Simulation summary

| compound | space group | case | functional | result |
|---|---|---|---|---|
| HfZr₃CN₃ | Pm-3m, No. 221 | - | GGA-PBEsol | density of electronic states g(E) within roughly 0.4 eV on either side of the Fermi level 0.302 states/eV per atom |
| MoPt3 | P4/mmm | Mn substituting for Mo, 1 in 9 | HSEsol | density of electronic states g(E) within roughly 0.4 eV on either side of the Fermi level 0.543 states/eV per atom; spin polarization near EF 1.97 %; total magnetic moment per cell 4.249 μ_B; maximum local spin moment 4.234 μ_B |
| Al₈Ge | I4/mmm, No. 139 | gallium-for-aluminum substitution (next to 11 Al and 1 Ge), 1 in 24 | GGA-PBEsol | density of electronic states g(E) within roughly 0.4 eV on either side of the Fermi level 0.434 states/eV per atom |
| LaYRh₄Si₄ | Cmmm, No. 65 | - | HSE06 | density of electronic states g(E) within roughly 0.4 eV on either side of the Fermi level 0.324 states/eV per atom |
| Sc₆IrAg₅ | C2/m, No. 12 | neutral iridium-on-silver antisite defect (site 2 of 3), 36-atom cell | LDA | density of electronic states g(E) within roughly 0.4 eV on either side of the Fermi level 0.809 states/eV per atom |
| Pd₅AuAs | P4/mmm, No. 123 | platinum-for-palladium substitution (11-fold site), 1 in 20 | r²SCAN+SOC | density of electronic states g(E) within roughly 0.4 eV on either side of the Fermi level 0.506 states/eV per atom |
| Ir4Pt4Cu5Ni | P1 | - | r²SCAN | density of electronic states g(E) within roughly 0.4 eV on either side of the Fermi level 0.959 states/eV per atom; enthalpy of mixing ΔH_mix from the C2/m end members Ir₂Pt₂Cu₃ and Ir₂Pt₂Ni₃ 6.951 meV per atom |
| TaSi₂ | P3₂12, No. 153 | copper-for-tantalum substitution, 1 in 9 | GGA-PBEsol | density of electronic states g(E) within roughly 0.4 eV on either side of the Fermi level 0.293 states/eV per atom |
| La₂CuNiRu₂Ge₄ | C222, No. 21 | - | r²SCAN | density of electronic states g(E) within roughly 0.4 eV on either side of the Fermi level 0.666 states/eV per atom; G_Hill 51.50 GPa; E_VRH 133.9 GPa; enthalpy of mixing ΔH_mix from the I-4m2 end members LaNiRuGe₂ and LaCuRuGe₂ 0.501 meV per atom; ν_VRH 0.300; speed of sound (longitudinal, polycrystalline) 4.720 km s⁻¹ |
| Au₃Ag₁₂Cu | P4/mmm, No. 123 | mercury-for-gold substitution (site 1 of 2), 1 in 6 | optB88-vdW | density of electronic states g(E) within roughly 0.4 eV on either side of the Fermi level 0.278 states/eV per atom |
| Ti₄VN₄ | I4/m, No. 87 | molybdenum-for-vanadium substitution, 1 in 4 | r²SCAN | density of electronic states g(E) within roughly 0.4 eV on either side of the Fermi level 0.404 states/eV per atom |
| Nb₄FeP | P4/mcc, No. 124 | - | OFR2 | density of electronic states g(E) within roughly 0.4 eV on either side of the Fermi level 0.952 states/eV per atom |